Q: What does r²SCAN give for Ti6PdSb2 [P-62m]?
A: The rigidity modulus is 63.7 GPa, the elastic modulus is 164 GPa, the negative ratio of transverse to axial strain is 0.29, the mass density is 6.52 g/cc, the B is 129 GPa and the A^U is 0.20.

Q: What does r²SCAN give for ZrNiP2 [P4/nmm]?
A: The rigidity modulus is 81.8 GPa, the elastic modulus is 210 GPa, the negative ratio of transverse to axial strain is 0.28, the mass density is 6.08 g/cc, the B is 162 GPa and the A^U is 0.05.

Q: What does r²SCAN give for BaSrPd4Ge2 [P-6m2]?
A: The rigidity modulus is 23.7 GPa, the elastic modulus is 63.7 GPa, the negative ratio of transverse to axial strain is 0.35, the mass density is 7.30 g/cc, the B is 65.8 GPa and the A^U is 1.1.

As measured, Mn11Ge8 (Pnma) has a density of 7.38 g/cm³ (orthorhombic).
Task: estimate the r²SCAN result for Mn11Ge8 [Pnma].
Answer: rigidity modulus 62.6 GPa, elastic modulus 149 GPa, negative ratio of transverse to axial strain 0.19, mass density 7.35 g/cc, B 80.2 GPa and A^U 0.25

Task: estimate the r²SCAN result for CuCo5Te8 [F-43m].
Answer: rigidity modulus 35.9 GPa, elastic modulus 92.4 GPa, negative ratio of transverse to axial strain 0.29, mass density 7.47 g/cc, B 73.0 GPa and A^U 0.00

Task: estimate the r²SCAN result for PdAgGa4 [Fddd].
Answer: rigidity modulus 20.0 GPa, elastic modulus 54.7 GPa, negative ratio of transverse to axial strain 0.37, mass density 7.70 g/cc, B 57.1 GPa and A^U 4.3

Q: What does r²SCAN give for Nb7Ru [I4/mmm]?
A: The rigidity modulus is 61.9 GPa, the elastic modulus is 168 GPa, the negative ratio of transverse to axial strain is 0.36, the mass density is 9.00 g/cc, the B is 194 GPa and the A^U is 0.53.

Q: What does r²SCAN give for NiRuCuGe [F-43m]?
A: The rigidity modulus is 69.4 GPa, the elastic modulus is 188 GPa, the negative ratio of transverse to axial strain is 0.36, the mass density is 10 g/cc, the B is 219 GPa and the A^U is 1.1.

Measurements on CoO2H (R-3m) find a density of 4.92 g/cm³ (NaHF2 type, X-ray density, X-ray powder diffraction).
Task: estimate the r2SCAN+U result for cobalt oxyhydroxide [R-3m].
Answer: rigidity modulus 79.9 GPa, elastic modulus 215 GPa, negative ratio of transverse to axial strain 0.35, mass density 5.03 g/cc, B 231 GPa and A^U 4.4

Q: What does r2SCAN+U give for FeMoSbO6 [P4_2nm]?
A: The rigidity modulus is 94.7 GPa, the elastic modulus is 246 GPa, the negative ratio of transverse to axial strain is 0.30, the mass density is 6.03 g/cc, the B is 202 GPa and the A^U is 0.90.

Q: What does r²SCAN give for Ca2Au3Al [Cm]?
A: The rigidity modulus is 21.3 GPa, the elastic modulus is 58.2 GPa, the negative ratio of transverse to axial strain is 0.36, the mass density is 8.82 g/cc, the B is 69.2 GPa and the A^U is 0.66.

Task: estimate the r²SCAN result for ZrNb3In2C2 [P3m1].
Answer: rigidity modulus 99.9 GPa, elastic modulus 248 GPa, negative ratio of transverse to axial strain 0.24, mass density 7.91 g/cc, B 160 GPa and A^U 0.01

Q: What does r2SCAN+rVV10 give for Ba5As2O2 [Fmmm]?
A: The rigidity modulus is 11.0 GPa, the elastic modulus is 30.4 GPa, the negative ratio of transverse to axial strain is 0.38, the mass density is 5.02 g/cc, the B is 41.2 GPa and the A^U is 7.7.

Task: estimate the r²SCAN result for BaSr4Ca [C2/m].
Answer: rigidity modulus 6.3 GPa, elastic modulus 16.1 GPa, negative ratio of transverse to axial strain 0.27, mass density 2.59 g/cc, B 11.9 GPa and A^U 5.8

Q: What does r²SCAN give for La2Au4ZnAl3 [P-4m2]?
A: The rigidity modulus is 32.5 GPa, the elastic modulus is 88.1 GPa, the negative ratio of transverse to axial strain is 0.35, the mass density is 9.68 g/cc, the B is 101 GPa and the A^U is 0.51.

Task: estimate the r²SCAN result for Mg2ZrPt [F-43m].
Answer: rigidity modulus 55.5 GPa, elastic modulus 143 GPa, negative ratio of transverse to axial strain 0.28, mass density 7.70 g/cc, B 110 GPa and A^U 1.4

Q: What does r2SCAN+rVV10 give for CaMgTe2 [R-3m]?
A: The rigidity modulus is 28.4 GPa, the elastic modulus is 70.7 GPa, the negative ratio of transverse to axial strain is 0.25, the mass density is 4.59 g/cc, the B is 46.3 GPa and the A^U is 0.07.

Task: estimate the r²SCAN result for BaBiF5 [C2/c].
Answer: rigidity modulus 23.2 GPa, elastic modulus 62.8 GPa, negative ratio of transverse to axial strain 0.35, mass density 6.60 g/cc, B 69.9 GPa and A^U 2.5

Q: What does r²SCAN give for VAl5 [P6322]?
A: The rigidity modulus is 73.2 GPa, the elastic modulus is 178 GPa, the negative ratio of transverse to axial strain is 0.22, the mass density is 3.41 g/cc, the B is 104 GPa and the A^U is 0.05.

Task: estimate the r2SCAN+rVV10 result for Ca5Te4Se [Immm].
Answer: rigidity modulus 28.9 GPa, elastic modulus 70.9 GPa, negative ratio of transverse to axial strain 0.23, mass density 4.27 g/cc, B 43.4 GPa and A^U 0.52

Task: estimate the r²SCAN result for Ni21Zn2B20 [I4/mmm].
Answer: rigidity modulus 102 GPa, elastic modulus 270 GPa, negative ratio of transverse to axial strain 0.32, mass density 7.28 g/cc, B 255 GPa and A^U 0.09

Task: estimate the r²SCAN result for Ca3MgIn12 [P4/mmm].
Answer: rigidity modulus 20.4 GPa, elastic modulus 52.7 GPa, negative ratio of transverse to axial strain 0.29, mass density 6.23 g/cc, B 42.4 GPa and A^U 0.09

Task: estimate the r2SCAN+U result for Mn2GaCr3O8 [R-3m].
Answer: rigidity modulus 70.1 GPa, elastic modulus 187 GPa, negative ratio of transverse to axial strain 0.33, mass density 5.10 g/cc, B 187 GPa and A^U 0.56

Task: estimate the r2SCAN+rVV10 result for NpSe2Cl2 [C2/m].
Answer: rigidity modulus 10.2 GPa, elastic modulus 26.2 GPa, negative ratio of transverse to axial strain 0.28, mass density 5.54 g/cc, B 18.7 GPa and A^U 0.85

Q: What does r2SCAN+U give for Ba2FeV2O9 [P21/m]?
A: The rigidity modulus is 25.8 GPa, the elastic modulus is 67.1 GPa, the negative ratio of transverse to axial strain is 0.30, the mass density is 4.58 g/cc, the B is 50.6 GPa and the A^U is 1.1.

Q: What does r²SCAN give for Co3Ir2Pt2 [C2/m]?
A: The rigidity modulus is 111 GPa, the elastic modulus is 289 GPa, the negative ratio of transverse to axial strain is 0.31, the mass density is 16.9 g/cc, the B is 249 GPa and the A^U is 0.97.

Experiment gives NaLi2BO3 (P21/c) a density of 2.28 g/cm³ (single crystal, directly measured density).
Task: estimate the r²SCAN result for NaLi2BO3 [P2_1/c].
Answer: rigidity modulus 38.5 GPa, elastic modulus 97.6 GPa, negative ratio of transverse to axial strain 0.27, mass density 2.36 g/cc, B 68.3 GPa and A^U 0.48

Q: What does r²SCAN give for AuRu(PO4)2 [P-1]?
A: The rigidity modulus is 36.0 GPa, the elastic modulus is 91.4 GPa, the negative ratio of transverse to axial strain is 0.27, the mass density is 5.28 g/cc, the B is 49.9 GPa and the A^U is 2.4.

Task: estimate the r2SCAN+rVV10 result for Rb2SiAs2 [Ibam].
Answer: rigidity modulus 9.5 GPa, elastic modulus 25.1 GPa, negative ratio of transverse to axial strain 0.32, mass density 3.66 g/cc, B 22.9 GPa and A^U 6.1

Task: estimate the r²SCAN result for Ba2InSn6 [P-3m1].
Answer: rigidity modulus 17.0 GPa, elastic modulus 44.6 GPa, negative ratio of transverse to axial strain 0.31, mass density 6.53 g/cc, B 39.3 GPa and A^U 0.16

Task: estimate the r²SCAN result for CrMn2CuN [P-4m2].
Answer: rigidity modulus 82.6 GPa, elastic modulus 204 GPa, negative ratio of transverse to axial strain 0.24, mass density 6.56 g/cc, B 129 GPa and A^U 0.16

Task: estimate the r²SCAN result for Cu4Ag3 [I4/mmm].
Answer: rigidity modulus 33.2 GPa, elastic modulus 91.7 GPa, negative ratio of transverse to axial strain 0.38, mass density 9.82 g/cc, B 128 GPa and A^U 3.9